Computed values

| compound | symmetry | case | method | remark | result |
|---|---|---|---|---|---|
| 3R-copper gallium oxide | - | Ni-on-Cu substitution | r²SCAN with HSE06 band edges | - | (1+/0) level relative to the valence band maximum 0.98 eV; (1+/0) level's depth below the conduction band minimum 1.47 eV; (0/1-) level relative to the valence band maximum 2.14 eV; (0/1-) level's depth below the conduction band minimum 0.31 eV |
| zinc-blende ZnSe | - | defect pair of the Se vacancy and H at an interstitial site | r2SCAN | at or just beyond a band edge in HSE06 | (3+/1+) level relative to the valence band maximum -0.38 eV |
| (10-11)-oriented Mg2Ba surface | #194 | outermost layer Mg, subsurface Mg and Mg and, on the other side, outermost layer Ba, subsurface Ba and 2 Mg | r2SCAN | - | surface energy averaged over both terminations 0.59 J/m^2; average of the principal surface stresses (mean of both faces, tension positive) 0.3 N/m |
| zinc-blende gallium(III) phosphide | - | In diffusing interstitially, charge state +1 | r2SCAN | - | ΔEm for three-dimensional migration 1.20 eV |
| silver ditungstate | #2 | F-on-O substitution, crystallographic site 2i, (x, y, z) = (0.17, 0.51, 0.7) | r²SCAN with HSE06 band edges | further charges may be stable | unpaired-electron count n_unp at a net charge of +1 0.00; unpaired-electron count n_unp at a net charge of 0 1 |
| (011)-oriented Al2GaIr2NiTi3 surface | #38 | outermost layer TiNiAl, subsurface Al and, on the other side, outermost layer Ga, subsurface Ir | r2SCAN | - | surface energy averaged over both terminations 2.36 J/m^2; average of the principal surface stresses (mean of both faces, tension positive) 2.3 N/m |
| hexagonal boron nitride | - | C diffusing interstitially, charge state 0, unpaired electrons: 2 | r2SCAN | this method missed its lab check | E_mig (within the (0 0 1) plane) 0.62 eV |
| (TaxSb1−x)2O5 (x = 0.25) | #15 | randomly mixed alloy | r2SCAN | - | mean separation between nearest-neighbor tantalum and oxygen atoms 2.00 Å; mean separation between nearest-neighbor antimony and oxygen atoms 2.00 Å |